DFT results

formula & symmetry & system & method & remark & result & measured \\
\hline
Ta & Im-3m & (320) surface, unreconstructed, vicinal to (110) & r²SCAN+rVV10 on rescaled PBEsol geometries & not checked against measurements & work function Φ 4.47 eV & Ta (A2, Im-3m): work function 4.1 eV \\
dissociative attachment process e + NbOF$_{3}$ → F⁻ + NbOF$_{2}$ in the gas phase & - & - & PBE0-D3(BJ)//ωB97X-D3(BJ) & not checked against measurements & 0 K thermochemical threshold energy 2.89 eV & - \\
H-terminated 4H-SiC(000$\bar{1}$) & - & neutral O atom on C's site, periodic cell with a 0.98 nm² cross section & RPBE//r²SCAN+rVV10 & r2SCAN+rVV10 missed its lab check; includes a rearrangement of the surface; other bonds change too & segregation energy from the fifth atomic layer to the top atomic layer (negative if favourable) -1.68 eV & - \\
α-quartz silica & P3$_{2}$21 & Cu–Al complex (Cu$_{\mathrm{i}}$–Al$_{\mathrm{Si}}$), charge +1, spin 1/2, about C1 symmetry, nucleus: O with 2 Si at 1.63 to 1.66 Å, 2.4 Å from the atom with the most spin & HSE06 & - & ¹⁷O Fermi contact term -9.40 MHz; anisotropic ¹⁷O hyperfine coupling constant b (A∥ = a + 2b) -3.54 MHz; nuclear quadrupole coupling constant of ¹⁷O -4.91 MHz; η 0.59; net spin within the atom's Voronoi cell 0.016 electrons; local s-channel spin population (PAW-sphere projection) 0.001 electrons & - \\